Calculated properties

gas-phase reaction Cu(acac)2 + HF → CuF(acac) + Hacac, acac: acetylacetonato by transition-state theory on ωB97M(2)//PBE0-D3(BJ) (remark: not checked against measurements; the saddle lies below the separated products; the barrier from the reactants' complex may be much higher) -> log10 of the rate per molecule in s⁻¹ under 100 Pa of the co-reactant (200 °C) 0.7, log10 of the rate per molecule in s⁻¹ under 100 Pa of the co-reactant (300 °C) 1.1, log10 of the rate per molecule in s⁻¹ under 100 Pa of the co-reactant (400 °C) 1.4
Al2O3 [No. 167], corundum-type structure, in biaxial tension in (0001), equal strains in the plane, free along its normal by DFT (r2SCAN) (remark: past the first instability in r2SCAN) -> volume change (at 21% biaxial strain) 37.7 %, volume change (at 22% biaxial strain) 39.9 %
ScGe2 [No. 63] by PBEsol + Boltzmann transport (remark: the same calculation in r2SCAN missed its lab check) -> electron mean free path at 295 K, as ρλ over the phonon-limited resistivity (along a) 7.66 nm, electron mean free path at 295 K, as ρλ over the phonon-limited resistivity (along b) 7.28 nm, electron mean free path at 295 K, as ρλ over the phonon-limited resistivity (along c) 8.23 nm, current-weighted electron mean free path at 295 K (along a) 8.21 nm, current-weighted electron mean free path at 295 K (along b) 7.91 nm, current-weighted electron mean free path at 295 K (along c) 8.62 nm
Ca-substituted perovskite SrTiO3 (2 Ca on Sr sites per 8 formula units), one quasi-random cell, stress-free, space group Pmm2, pseudocubic axes a ≤ b ≤ c by r²SCAN+rVV10 (remark: not checked against measurements; the perovskite cell's tilts and polarity may come from its cation order; the cell is polar, so this may be a frozen ferroelectric's response; omits the quantum motion that keeps real SrTiO3 non-polar; includes local shifts around the defects) -> ionic polarization from formal charges 14.8 μC/cm²
14.3 O atoms per nm² between two CsCl-type RuAl(110) crystals, listed from the bottom up, close-packed rows parallel by DFT (r2SCAN) (remark: an idealized interface; a lower structure may exist) -> mean Bader charge of the interlayer's O atoms -1.75 e, shortest O-Al distance 1.79 Å, shortest O-Ru distance 2.99 Å
Al(CH3)ClI adsorbed on Al-terminated θ-CuAl2(001) by optB88-vdW//rev-vdW-DF2 (remark: the same calculation in rev-vdW-DF2 missed its lab check on binding energies) -> harmonic free energy of adsorption at 10 Pa (200 °C) -0.54 eV, harmonic free energy of adsorption at 10 Pa (300 °C) -0.26 eV, harmonic free energy of adsorption at 10 Pa (400 °C) 0.00 eV
an isolated pair of neutral P and Zr atoms, lowest electronic state found, the interaction energy over the bare nuclei's repulsion by scalar-relativistic r²SCAN (remark: not checked against measurements; r2SCAN's free Zr atom has a configuration that isn't the lowest in CCSD(T)) -> screening function (0.9 Å apart) 0.0182, screening function (1 Å apart) 0.0131, screening function (1.1 Å apart) 0.00922, screening function (1.2 Å apart) 0.00640, screening function (1.3 Å apart) 0.00443, screening function (1.4 Å apart) 0.00296
N on O's site in amorphous In-Ga-Zn oxide (In:Ga:Zn = 5:1:3), at an O site originally bonded to Ga at 1.79 Å, Zn at 1.88 Å, In at 2.10 Å by hybrid DFT (HSE06) (remark: a learned potential made the glass; not checked against measurements, and a related check on crystals missed; the RPA puts such levels lower in energy; one site in one model) -> transition level below conduction band (+1/-1) -0.07 eV